Ca3Fe2O6 (space group I4/mmm) by r²SCAN+U => mean electron effective mass 1.40 electron masses
KCuSe3 (space group C2/c) by r²SCAN+rVV10 => unscreened plasma energy of free electrons 2.91 eV, least unscreened plasma energy over polarisations 1.39 eV, lowest plasmon 13.92 eV, sunlight absorbed by an opaque piece 62 %, daylight through a 10 nm film 57 %, width of hyperbolic range 0.00 eV
La3PdPt2Sn3 (space group P-62m) by r²SCAN => electrons per atom (filled shells, Pt 5d) 9.0, band centre from the Fermi level (filled shells, Pt 5d) -3.56 eV, electrons per atom (filled shells, Sn 5s) 1.4, band centre from the Fermi level (filled shells, Sn 5s) -7.69 eV, electrons per atom (filled shells, Sn 5p) 2.7, band centre from the Fermi level (filled shells, Sn 5p) -2.86 eV
NiTi2Te4 (space group C2/m) by r²SCAN => mean Bader basin volume (Ni) 12.9 Å³, mean Bader basin volume (Ti) 11.3 Å³, mean Bader basin volume (Te) 32.0 Å³
As2TeSe6 (space group C2/m) by r²SCAN+rVV10 => permittivity at 633 nm (ε1) 21, permittivity at 633 nm (ε2) 6.6
Sc4Ir5Zn (space group P4/mmm) by r²SCAN => mean Bader basin volume (Sc) 9.3 Å³, mean Bader basin volume (Ir) 22.3 Å³, mean Bader basin volume (Zn) 10.4 Å³
Ce2CS (space group R-3m) by HSE => calculated least direct gap 0.09 eV
BiFeO4 (space group Cmmm) by r²SCAN+U => electrons per atom (filled shells, Bi 6s) 1.0, band centre from the valence band top (filled shells, Bi 6s) -9.24 eV, electrons per atom (filled shells, Bi 6p) 1.1, band centre from the valence band top (filled shells, Bi 6p) -4.33 eV, electrons per atom (filled shells, Fe 3d) 5.6, band centre from the valence band top (filled shells, Fe 3d) -5.66 eV